gas-phase dissociative electron attachment e⁻ + Co(acac)(C4H6) → Co(acac)⁻ + 1,3-C4H6, acac: acetylacetonato, ligand: butadiene
functional: r2SCAN-D4//ωB97X-D3(BJ)
remark: not checked against measurements
thermochemical threshold energy at 0 K: 1.83 eV

wurtzite AlN with Zn on 8.33% of the cation sites and Ti on 8.33% of the cation sites, (0001) film at -1% biaxial strain, one quasi-random Al40Zn4Ti4N48 cell, lowest unconstrained path found for polarization reversal in 48 formula units
functional: r2SCAN+rVV10
volume per cation site (at the transition state): 21.40 Å³
c/a ratio (at the transition state): 1.650
computed band gap (at the transition state): 1.86 eV